Ru on Al's site in luzonite Ga3AlAs4 (space group P-43m) (an ordered alloy) was studied in DFT-r2SCAN, where its Q_Bader(Ru), q = +1 equals 0.14 e, its Q_Bader(Ru), q = 0 equals 0.12 e and its Q_Bader(Ru), q = -2 equals 0.04 e. Ru on Al's site in InAl3P4 (space group P-43m) (an ordered alloy) was studied in DFT-r2SCAN (remark: this charge state isn't settled), where its Q_Bader(Ru), q = -1 equals 0.20 e and its Q_Bader(Ru), q = -2 equals 0.13 e.